Simulation summary

Q: What does PBE+D4 give for AlLuO$_{3}$(11-20) (space group R3c) (10.5 Å thick film)?
A: The valence band maximum below the vacuum level is 6.19 eV.

Q: What does r2SCAN meta-GGA give for the (11-20) surface of Cd5S4Se (space group R3m) (4.2 Å film)?
A: The specific surface energy is 0.37 J m⁻².

Q: What does DFT (PBE) give for ordered W$_{0.5}$Mo$_{0.5}$N (space group I4mm)?
A: The electronic density of states near the Fermi level (within about 0.2 eV) is 0.478 states/eV per atom and the average Fermi velocity is 3.605 10⁵ m/s.

Task: estimate the DFT (PBEsol) result for LaMn$_{2}$Si$_{2}$(101) (space group I4/mmm) (11.1 Å thick film).
Answer: electronic density of states near the Fermi level (within about 0.2 eV) 0.795 states/eV per atom, spin polarization near the Fermi level -3.79 % and max. atomic spin moment m$_{s}$ 2.632 Bohr magnetons